Compound & Symmetry & Theory & Frohlich constant for electrons & Electron polaron binding energy [meV] & Polaronic electron mass [m_e] & Hole Fröhlich parameter αh & Average LO phonon energy [meV] \\
\hline
K4(CO3)2·3H2O & C2/c & r2SCAN+rVV10 and r2SCAN & 4.78 & 201 & 2.3 & 15.4 & 39 \\